bare Ru(0001), inhibitor layer of diethyl disulfide (bound by Et2S2 → 2 C2H5S*), 1.57 nm² cell, 0.6 molecules per nm²
functional: r²SCAN+rVV10
⟨d(S–Ru)⟩ for bonds to the surface: 2.29 Å
average Bader partial charge of the largest surface-bound fragment of a molecule: -0.27 e
inhibitor-induced change in the dipole moment of the cell, relative to the uninhibited surface, positive if its positive end points away from the surface: 0.95 e Å